Computed values

| Crystal | Space group | Functional | Result | lab value |
|---|---|---|---|---|
| monoclinic MgTi4N5 | C2/m | r²SCAN | resistivity ρ at 300 K 38.5 μΩ cm | - |
| AgZn2GaO4 | I-42m | AMSET without the carriers' screening of phonons (r2SCAN's bands fitted to HSE06's, with spin-orbit coupling) | hole mobility at 600 K (AMSET) 1 cm2/V·s; p-type PF_max (AMSET, 600 K) 3.2 μW/(cm K²); AMSET thermopower at 600 K for 10¹⁹ cm⁻³ hole doping 600 μV K⁻¹; figure of merit zT at 600 K and optimal hole doping, using an assumed value of κ_l 0.18; μ_h (AMSET, 600 K, second-best axis) 1 cm2/V·s; intrinsic hole–polar-phonon scattering rate at 600 K 560.3 per ps | - |
| monoclinic Ti5MoN6 | C2/m | r2SCAN+DMFT at 600 K with no U on the anions | optical spectral weight ratio SW_DMFT/SW_band (0.5 eV cutoff) 77 %; T_vis of a 10 nm film from DMFT 46.4 %; fraction of incident solar energy absorbed by the flat metal surface in DMFT 32 %; α(633 nm) from DMFT 74.5 per μm; DMFT-calculated reflectivity R at λ = 633 nm 73 %; calculated paramagnetic-state gap in the dynamical mean-field theory calculation of optical properties 0.0 eV | - |
| orthorhombic LiSrBi | Pnma | r²SCAN | calculated band gap E_g 0.97 eV | - |
| delafossite CuGaO2 | R-3m | AMSET without the carriers' screening of phonons (r2SCAN's bands fitted to HSE06's, with spin-orbit coupling) | hole mobility at 600 K (AMSET) 3 cm2/V·s; p-type PF_max (AMSET, 600 K) 16.0 μW/(cm K²); AMSET thermopower at 600 K for 10¹⁹ cm⁻³ hole doping 607 μV K⁻¹; figure of merit zT at 600 K and optimal hole doping, using an assumed value of κ_l 0.74; μ_h (AMSET, 600 K, second-best axis) 4 cm2/V·s; intrinsic hole–polar-phonon scattering rate at 600 K 227.3 per ps | - |
| X2-Sc2SiO5 | - | r2SCAN, of the electrons alone, at long wavelengths | birefringence magnitude 0.030; index of refraction 1.903 | refractive index 1.82 (monoclinic C2/c, single crystal, least principal value) |
| NaMn3Cl8 | C2/m | HSE | calculated direct band gap 2.10 eV | - |
| wurtzite AlSb | - | DD-RSH-CAM with spin-orbit coupling | calculated DD-RSH-CAM E_g(min. direct) − E_g(fundamental) 0.00 eV | - |
| Sn(CO3)2 | Pa-3 | r²SCAN | mean atomic volume 11.9 A^3/atom | - |
| hexagonal HfTi3 | P6_3/mmc | r²SCAN | bulk elastic modulus 114 GPa | - |
| scheelite-type CaWO4 | - | Boltzmann equation in r2SCAN+U | κ_C/(κ_P + κ_C) at room temperature (r2SCAN+U phonon BTE) 13.33 %; κ_lat anisotropy ratio (max/min) at room temperature from BTE calculations using r2SCAN with a Hubbard U correction 1.12; lowest directional κ_L at room temperature (r2SCAN+U, phonon BTE) 2.56 W m-1 K-1; mean relative phonon linewidth at room temperature (BTE, r2SCAN+U) 2.82 %; κ_l,avg (300 K, phonon BTE, r2SCAN+U) 2.77 W m-1 K-1 | thermal conductivity 4.6 W/(m K) (single crystal) |
| Ti2BN | Cmcm | r²SCAN | relative spread of the superconducting gap over the Fermi surface (r2SCAN, with any SOC correction) 251 %; r2SCAN London penetration depth λ_L in the clean limit, including any SOC correction 61 nm; ξ_0 (clean limit, r2SCAN + any SOC correction) 1173 nm; λ_ep⟨(ħω)²⟩ in r²SCAN, including any correction for spin–orbit coupling 760 meV²; logarithmic average phonon frequency ω_log in r2SCAN, including any spin-orbit correction 34.9 meV; depairing critical current density in the clean limit 2.29 MA/cm² | - |